Within PBEsol ΔSCF on r²SCAN+rVV10 geometries, a surface Hf atom (bonded to 4 F and 4 O; 2.2 Å below the adsorbate-free surface's top heavy atom) beside intact adsorbed EtSH on fluorinated m-HfO₂(1̄11) at a coverage of 18.3 F atoms nm⁻² (0.76 nm⁻² coverage) (remark: its lab check passed, but had no case like this; the surface is metastable, as it has a lower form; its calibration, in a metal, may not carry over; a bond of the surface opens; less sure for a transition metal in a compound) is found to have a Hf 4f7/2 BE (vs. E_vac of the adsorbate-free surface, one-point calibration to experiment) of 24.21 eV.